First-principles data

r2SCAN predicts that F_i in a melt-quenched a-InGaZnO₄ model, dT/dt = -3 K/ps during the quench (charge -1, as a fluoride ion, with F bonded to Zn at 2.09 Å, Ga at 2.13 Å, In at 2.32 Å) (remark: a learned potential made the glass) has a harmonic wavenumber of the highest localised defect vibration (host immobilised) of 342 cm⁻¹ and a q_Bader of that F of -0.81 e.